formula	space group	method	ΔE_f [eV atom⁻¹]
Cs2CdSnTe4	I-42m	r2SCAN+rVV10	-0.82
GaNb4B	P4/mcc	DFT (PBEsol)	-0.43